Calculated properties

## free-standing ZrO2 slab (parent phase: non-polar orthorhombic Pbcn, orientation: (011), cation layers: 8), clean slab, indexed to a 5.0 × 5.6 × 5.2 Å bulk cell
r2SCAN+rVV10 results
remark: this method missed its lab check; the Pbcn crystal isn't quite a minimum; the film left that phase as it relaxed, and what it became depends on the search
surface relaxation of the metal-layer spacing d_1,2 compared with the bulk crystal (first layer outermost, mean of both surfaces): -22.6 %
surface relaxation of the metal-layer spacing d_2,3 compared with the bulk crystal (first layer outermost, mean of both surfaces): 2.5 %
surface relaxation of the metal-layer spacing d_3,4 compared with the bulk crystal (first layer outermost, mean of both surfaces): -4.6 %
surface relaxation of the metal-layer spacing d_4,5 compared with the bulk crystal (first layer outermost, mean of both surfaces): -9.2 %

## (101)-oriented anatase-phase TiO2 with HF adsorbed on its previously bare surface at an areal density of 7.8 nm⁻², removal of one surface atom as TiF4(g), lateral cell area of 1.16 nm²
RPBE//r2SCAN+rVV10 results
remark: not checked against measurements; a rebuilt layer, which a real surface needn't reach; an upper bound
minimum removal energy over the sites sampled, any ligands coming from the surface: 1.31 eV

## gas-phase dissociative ionization e⁻ + Rh(acac)(chd) → Rh(acac) + chd⁺ + 2 e⁻, acac: acetylacetonato, chd: 1,3-cyclohexadiene
B2GP-PLYP-D3(BJ)//ωB97X-D3(BJ) results
remark: not checked against measurements; a ground state's spin is unsure
0 K thermochemical threshold energy: 11.69 eV

## the reaction Ir(C2H4)2* → Ir(C2H4)* + C2H4* on Ir(111)
RPBE//rev-vdW-DF2 results
forward activation barrier from the adsorbed reactant: 0.32 eV

## fluorine-terminated bixbyite-type In2O3(111) with a F surface density of 3.4 nm⁻², reaction In* + 3 F* + 2 CH4(g) → In vacancy + InF(CH3)2(g) + 2 HF(g) at a top In atom (originally bonded to 3 O and 3 F), lateral cell area of 1.78 nm²
RPBE//r2SCAN+rVV10 results
remark: r2SCAN+rVV10 missed its lab check on which materials etch
overall reaction energy per atom removed: 5.18 eV

## F-terminated Si(100)-(2×1) (one F per dimer atom), etch step F2(g) → F (on a further Si and a further Si) + F (on the site's own Si), with the surface's Si-Si parted (the first reaction of F2 near the Si-Si back bond of (*Ge)(*Si)SiF2; once the site has reacted with 1 F2; Ge in place of one of the site's Si neighbours), periodic slab with a lateral area of 1.18 nm²
HSE06-D3(BJ)//r2SCAN+rVV10 results
remark: its k-points omit Γ, so the gap may be too wide
calculated E_g of the thin slab before reaction, surface states included: 1.91 eV
position of the slab's highest filled level prior to reaction, with the vacuum level set to zero: -7.09 eV
slab conduction band minimum (CBM) including surface states, relative to vacuum, before reaction: -5.18 eV
calculated electronic band gap of the product-adsorbed thin slab, with surface states included: 1.40 eV

## aqueous cleavage of the Si-Si bond of SiH(OH)-SiH2 in the ring SiH(OH)(SiH2)4 (a cluster model of amorphous silicon) by F⁻, with 3 extra explicit water molecules and 1 M etchant, via an associative route
ωB97M-V/C-PCM//B3LYP-D4 results
remark: this method missed its lab check
relative free energy of the product complex (PC) at 25 °C, with the sum of the isolated reactants set to zero: -70.8 kJ mol⁻¹

## surface reaction MoF5(ads) + BH2(ads) → MoF4(ads) + BH2F(ads) on Mo(110)
RPBE//rev-vdW-DF2 results
remark: the saddle is only one stage's, and another may be higher; DFT didn't follow the whole path
activation barrier from reactants adsorbed at infinite separation: 0.84 eV